| formula | symmetry | theory | result |
|---|---|---|---|
| tetragonal AlMnPt2 | No. 123 | DFT-r2SCAN | Vzz(Pt) 9.29 ×10²¹ V/m²; Pt quadrupolar asymmetry parameter ηQ 0.00 |
| orthorhombic PtGd2 | No. 62 | DFT-r2SCAN | Vzz(Pt) -14.2 ×10²¹ V/m²; Pt quadrupolar asymmetry parameter ηQ 0.64 |
| orthorhombic Al8PdIr2 | No. 71 | DFT-r2SCAN | Vzz(Ir) 10.9 ×10²¹ V/m²; Ir quadrupolar asymmetry parameter ηQ 0.04; absolute value of the nuclear quadrupole coupling constant of iridium 215 MHz; frequency of the uppermost Ir NQR line 107 MHz |
| tetragonal In7AuBa2 | No. 115 | DFT-r2SCAN | Vzz(Au) -9.23 ×10²¹ V/m²; Au quadrupolar asymmetry parameter ηQ 0.00 |